Computed values

AM05 gives BaYAs (I4/mmm) (-1% biaxial strain in the (110) plane) a near-Fermi-level density of states (DOS, window half-width ≈ 0.2 eV) of 0.966 states/eV per atom, a strain-induced change in total energy of 2.488 meV per atom and an avg. in-plane stress (+ = tension) of -1.522 GPa.
r2SCAN gives Pd2CuSn (P-6m2) a near-Fermi-level density of states (DOS, window half-width ≈ 0.2 eV) of 0.379 states/eV per atom and a mean Fermi speed of 6.709 10⁵ m/s.
MS2 predicts that cubic Laves phase YAl2 has a near-Fermi-level density of states (DOS, window half-width ≈ 0.2 eV) of 0.530 states/eV per atom.
r2SCAN gives AlSb (R-3m) (at 4 GPa) a near-Fermi-level density of states (DOS, window half-width ≈ 0.2 eV) of 0.477 states/eV per atom and a mean Fermi speed of 14.90 10⁵ m/s.
LDA predicts that Li2RhIn (F-43m) has a near-Fermi-level density of states (DOS, window half-width ≈ 0.2 eV) of 0.354 states/eV per atom and a mean Fermi speed of 7.566 10⁵ m/s.
PBE predicts that hexagonal diamond Sn has a near-Fermi-level density of states (DOS, window half-width ≈ 0.2 eV) of 0.053 states/eV per atom.
r2SCAN gives Cr2Tl (I4/mmm) a near-Fermi-level density of states (DOS, window half-width ≈ 0.2 eV) of 0.786 states/eV per atom and a mean Fermi speed of 3.503 10⁵ m/s.
PBEsol gives Sn2PbSi (R3m) (+2% uniaxial strain along [0001], other dimensions held) a near-Fermi-level density of states (DOS, window half-width ≈ 0.2 eV) of 0.137 states/eV per atom, a strain-induced change in total energy of 3.193 meV per atom and a σ (uniaxial, tension positive) of 1.585 GPa.
PBEsol predicts that SnTa2CGe2 (I-4m2) has a near-Fermi-level density of states (DOS, window half-width ≈ 0.2 eV) of 0.577 states/eV per atom.
WC gives TiTaC2 (R-3m) a near-Fermi-level density of states (DOS, window half-width ≈ 0.2 eV) of 0.293 states/eV per atom.
SCAN predicts that Ti4CoAlN2 (P-6m2) (-1.5% uniaxial strain along [0001]) has a near-Fermi-level density of states (DOS, window half-width ≈ 0.2 eV) of 0.724 states/eV per atom.
PBE gives FeCo6Pt (P4/mmm) (+1.5% biaxial strain in the (110) plane) a near-Fermi-level density of states (DOS, window half-width ≈ 0.2 eV) of 1.150 states/eV per atom, a spin polarization near the Fermi level of -69.64 % and a maximum spin magnetic moment on a single atom of 2.594 μ_B.
rev-vdW-DF2 predicts that a nanosheet of MgC12 has a near-Fermi-level density of states (DOS, window half-width ≈ 0.2 eV) of 0.068 states/eV per atom.
PBEsol+SOC gives ordered Sn0.5Ge0.5 (I-4m2) a near-Fermi-level density of states (DOS, window half-width ≈ 0.2 eV) of 0.426 states/eV per atom.
WC gives LaRu3Sn2 (P6/mmm) a near-Fermi-level density of states (DOS, window half-width ≈ 0.2 eV) of 1.153 states/eV per atom, a spin polarization near the Fermi level of -13.40 % and a maximum spin magnetic moment on a single atom of 0.281 μ_B.
vdW-DF-C09 gives B2NAs (P-3m1) (on the lattice of B2NP) a near-Fermi-level density of states (DOS, window half-width ≈ 0.2 eV) of 0.238 states/eV per atom.